Q: What does PBE0-D3(BJ) on r²SCAN+rVV10 geometries give for the reaction Si-Si + NH3 → Si-NH2 + H-Si of one molecule with one Si-Si bond in hydrogenated amorphous silicon, with 10% H (modelled as H12Si108) (at one 2.45 Å bond picked for a low product, with the attacked Si bonded to 1 H and 3 Si, and the leaving Si to 4 Si at angles of 109°, 119° and 122° to the bond) (remark: not checked against measurements; a learned potential made the glass; other bonds change too; some cells of the glass have a lower form; the energy may include a settling of the glass)?
A: The energy of the molecule beside the bond before it reacts (relative to the free gas and the empty glass) is -1.60 eV.

Q: What does r²SCAN+rVV10 give for tetragonal (P42/nmc) HfO2 doped with W on 12.5% of the cation sites and charge-compensating vacancies on 6.25% of the cation sites (fully relaxed, single Hf26W4O64 SQS) (remark: the tetragonal cell is distorted, and is tetragonal only on average)?
A: The volume per cation site is 33.09 Å³.

Task: estimate the r²SCAN+rVV10 result for the polar Pca2₁ phase of HfO2 with 12.5 cat.% Ga and 12.5 cat.% Nb (fully relaxed, single Hf24Ga4Nb4O64 SQS) (remark: not checked against measurements).
Answer: mean optical permittivity 4.90

Task: estimate the one-shot HSE06 on r²SCAN+rVV10 orbitals and geometries result for a substrate-free film of 6 cation layers cut parallel to (001) from crystalline SnO2 of the α-PbO2 structure type (Pbcn) (Miller indices referred to a 4.7 × 5.7 × 5.2 Å cell, clean surface) (remark: not checked against measurements; a one-shot gap may be too wide; the k-mesh can miss a band edge).
Answer: electron affinity (mean of both faces) 6.22 eV and calculated band gap (counting any surface states) 2.2 eV

Task: estimate the r²SCAN with HSE06 band edges result for substitutional manganese on the gallium site (Mn_Ga) in alpha-Ga2O3 (No. 167) (μ_i = μ_i(pure element) for every species) (remark: not checked against measurements).
Answer: formation energy with Fermi level in mid gap -0.49 eV and most stable charge with Fermi level in mid gap 1 e

Task: estimate the r²SCAN with a full core hole result for an O atom (neighbours Ga at 1.87 Å (which has 4 O), Zn at 2.04 Å (4 O), In at 2.18 Å (5 O), Zn at 2.23 Å (5 O)) in amorphous In-Ga-Zn-O (In:Ga:Zn = 1:1:4) (pristine structure from quench run 3, 1 eV line broadening, absolute energy scale set by the measured peak of ZnO) (remark: not checked against measurements; a learned potential made the glass).
Answer: peak cross-section of the O K-edge absorption (1st of 4 peaks) 1.05 Mb, peak cross-section of the O K-edge absorption (2nd of 4 peaks) 1.10 Mb, peak cross-section of the O K-edge absorption (3rd of 4 peaks) 0.41 Mb and peak cross-section of the O K-edge absorption (4th of 4 peaks) 0.48 Mb

Q: What does RPBE//rev-vdW-DF2 give for the elementary step *MoF6 + *AlH2 → *MoF5 + *AlH2F on the Mo(110) surface (remark: this method puts whole depositions too far uphill; an adsorbed state has a lower form, perhaps behind a barrier)?
A: The reaction energy (each species adsorbed separately) is -2.59 eV.

Task: estimate the DFT-r2SCAN result for substitutional Cu on Al sites at the RuAl(110)/TiN(111) interface (Ti-terminated TiN) (substitution at the most open Al site, coverage one solute per 1.64 nm², 13 and 21 surface cells matched, relative rotation 11.3°, TiN strained 1.7% and -1.2%) (remark: not checked against measurements; an idealized interface, with no sites tried inside the TiN).
Answer: segregation energy from a substitutional site in bulk RuAl (negative if bound) -0.41 eV